Crystal & Case & Method & Remark & Result \\
\hline
an isolated pair of neutral P and Hg atoms & lowest electronic state found, head-on collision, by centre-of-mass energy & scalar-relativistic r²SCAN & not checked against measurements & minimum internuclear distance at a collision energy of 1000 eV 0.594 angstrom; minimum internuclear distance at a collision energy of 3000 eV 0.4152 angstrom \\
an isolated pair of neutral Te and Cs atoms & lowest electronic state found, head-on collision, by centre-of-mass energy & scalar-relativistic LDA & not checked against measurements & minimum internuclear distance at a collision energy of 1 eV 2.289 angstrom; minimum internuclear distance at a collision energy of 3 eV 2.172 angstrom; minimum internuclear distance at a collision energy of 10 eV 1.942 angstrom; minimum internuclear distance at a collision energy of 30 eV 1.658 angstrom; minimum internuclear distance at a collision energy of 100 eV 1.321 angstrom; minimum internuclear distance at a collision energy of 300 eV 1.025 angstrom \\
isolated neutral Ru–Hg diatomic system & lowest electronic state found, head-on collision, by centre-of-mass energy & scalar-relativistic r²SCAN & not checked against measurements & minimum internuclear distance at a collision energy of 1000 eV 0.743 angstrom; minimum internuclear distance at a collision energy of 3000 eV 0.545 angstrom \\
isolated neutral Ne–Y diatomic system & lowest electronic state found, head-on collision, by centre-of-mass energy & scalar-relativistic r²SCAN & not checked against measurements & minimum internuclear distance at a collision energy of 1 eV 2.053 angstrom; minimum internuclear distance at a collision energy of 3 eV 1.765 angstrom; minimum internuclear distance at a collision energy of 10 eV 1.478 angstrom; minimum internuclear distance at a collision energy of 30 eV 1.208 angstrom; minimum internuclear distance at a collision energy of 100 eV 0.907 angstrom; minimum internuclear distance at a collision energy of 300 eV 0.682 angstrom \\
isolated neutral Fe–Te diatomic system & lowest electronic state found, head-on collision, by centre-of-mass energy & scalar-relativistic LDA & not checked against measurements & minimum internuclear distance at a collision energy of 1 eV 1.751 angstrom; minimum internuclear distance at a collision energy of 3 eV 1.691 angstrom; minimum internuclear distance at a collision energy of 10 eV 1.554 angstrom; minimum internuclear distance at a collision energy of 30 eV 1.357 angstrom; minimum internuclear distance at a collision energy of 100 eV 1.096 angstrom; minimum internuclear distance at a collision energy of 300 eV 0.858 angstrom \\
an isolated pair of neutral C and P atoms & lowest electronic state found, head-on collision, by centre-of-mass energy & scalar-relativistic PBE0 & not checked against measurements & minimum internuclear distance at a collision energy of 1 eV 1.202 angstrom; minimum internuclear distance at a collision energy of 3 eV 1.165 angstrom; minimum internuclear distance at a collision energy of 10 eV 1.075 angstrom; minimum internuclear distance at a collision energy of 30 eV 0.931 angstrom; minimum internuclear distance at a collision energy of 100 eV 0.691 angstrom; minimum internuclear distance at a collision energy of 300 eV 0.4737 angstrom \\
isolated neutral Ge–La diatomic system & lowest electronic state found, head-on collision, by centre-of-mass energy & scalar-relativistic LDA & not checked against measurements & minimum internuclear distance at a collision energy of 1000 eV 0.665 angstrom; minimum internuclear distance at a collision energy of 3000 eV 0.4709 angstrom \\
isolated neutral V–As diatomic system & lowest electronic state found, head-on collision, by centre-of-mass energy & scalar-relativistic r²SCAN & not checked against measurements & minimum internuclear distance at a collision energy of 300 eV 0.772 angstrom; minimum internuclear distance at a collision energy of 1000 eV 0.537 angstrom; minimum internuclear distance at a collision energy of 3000 eV 0.3776 angstrom \\
isolated neutral Li–Al diatomic system & lowest electronic state found, head-on collision, by centre-of-mass energy & scalar-relativistic MP2 & not checked against measurements & minimum internuclear distance at a collision energy of 1 eV 1.839 angstrom; minimum internuclear distance at a collision energy of 3 eV 1.554 angstrom; minimum internuclear distance at a collision energy of 10 eV 1.152 angstrom; minimum internuclear distance at a collision energy of 30 eV 0.834 angstrom; minimum internuclear distance at a collision energy of 100 eV 0.577 angstrom; minimum internuclear distance at a collision energy of 300 eV 0.3746 angstrom \\
isolated neutral Zr–Nb diatomic system & lowest electronic state found, head-on collision, by centre-of-mass energy & scalar-relativistic CCSD(T) & not checked against measurements & minimum internuclear distance at a collision energy of 1000 eV 0.657 angstrom \\
an isolated pair of neutral Ru and Ag atoms & lowest electronic state found, head-on collision, by centre-of-mass energy & scalar-relativistic LDA & not checked against measurements & minimum internuclear distance at a collision energy of 1000 eV 0.695 angstrom; minimum internuclear distance at a collision energy of 3000 eV 0.4974 angstrom \\
an isolated pair of neutral Zr and Pb atoms & lowest electronic state found, head-on collision, by centre-of-mass energy & scalar-relativistic CCSD(T) & not checked against measurements; lacks spin-orbit coupling, which matters here; less sure, as one determinant describes the pair poorly & minimum internuclear distance at a collision energy of 10 eV 1.829 angstrom \\
isolated neutral Co–Xe diatomic system & lowest electronic state found, head-on collision, by centre-of-mass energy & scalar-relativistic LDA & not checked against measurements & minimum internuclear distance at a collision energy of 1 eV 1.947 angstrom; minimum internuclear distance at a collision energy of 3 eV 1.804 angstrom; minimum internuclear distance at a collision energy of 10 eV 1.592 angstrom; minimum internuclear distance at a collision energy of 30 eV 1.362 angstrom; minimum internuclear distance at a collision energy of 100 eV 1.091 angstrom; minimum internuclear distance at a collision energy of 300 eV 0.865 angstrom \\
isolated neutral Ga–Ge diatomic system & lowest electronic state found, head-on collision, by centre-of-mass energy & scalar-relativistic r²SCAN & not checked against measurements & minimum internuclear distance at a collision energy of 1000 eV 0.575 angstrom; minimum internuclear distance at a collision energy of 3000 eV 0.4003 angstrom \\
isolated neutral Li–As diatomic system & lowest electronic state found, head-on collision, by centre-of-mass energy & scalar-relativistic r²SCAN & not checked against measurements & minimum internuclear distance at a collision energy of 1000 eV 0.275 angstrom; minimum internuclear distance at a collision energy of 3000 eV 0.1635 angstrom \\
isolated neutral Na–Ar diatomic system & lowest electronic state found, head-on collision, by centre-of-mass energy & scalar-relativistic LDA & not checked against measurements & minimum internuclear distance at a collision energy of 1000 eV 0.3921 angstrom; minimum internuclear distance at a collision energy of 3000 eV 0.2382 angstrom \\